Simulation summary

| Crystal | Symmetry | Case | Method | Work function φ [eV] |
|---|---|---|---|---|
| FeAl$_{3}$ (111) | P4$_{2}$/mnm, #136 | without spin polarization | r2SCAN+rVV10 | 4.29 |
| K3Hg8In3 | Immm | (101) surface | r2SCAN+rVV10 | 3.19 |
| Zr$_{2}$Nb$_{3}$Re (01$\bar{1}$2) | R$\bar{3}$m, #166 | - | r2SCAN | 3.56 |
| ScOsB$_{2}$ (210) | Pnma, #62 | - | r2SCAN | 4.50 |
| TaMoB$_{3}$ (170) | Cmcm, #63 | - | r2SCAN | 4.52 |
| RbTi$_{2}$OSe$_{2}$ (001) | P4/mmm, #123 | - | r2SCAN | 1.04 |
| Sc$_{2}$Ti$_{3}$Ge$_{4}$ (001) | P2$_{1}$/c, #14 | - | r2SCAN | 3.68 |
| YAg$_{2}$In (311) | Fm$\bar{3}$m, #225 | - | r2SCAN | 3.81 |
| Ta$_{3}$GaC (130) | Cmcm, #63 | - | r2SCAN | 4.53 |
| Bi$_{3}$AuSe$_{2}$ (010) | Cmmm, #65 | - | r2SCAN+rVV10 | 4.53 |
| ordered Hf$_{0.5}$Ti$_{1.5}$C (0001) | P$\bar{3}$m1, #164 | - | r2SCAN | 4.62 |
| NiZnAl4 | I41/amd | (101) surface, no spin | r2SCAN | 4.41 |
| SrAcAl (10$\bar{1}$2) | P6$_{3}$/mmc, #194 | - | r2SCAN | 2.86 |
| Hf$_{5}$NbN$_{6}$ (10$\bar{1}$) | C2/m, #12 | - | PBEsol | 2.43 |
| Zr$_{2}$Ti$_{3}$Si$_{4}$ (100) | P2$_{1}$/c, #14 | - | r2SCAN | 4.85 |
| Mn$_{2}$Al$_{2}$As (10$\bar{1}$) | C2/m, #12 | - | r2SCAN | 4.41 |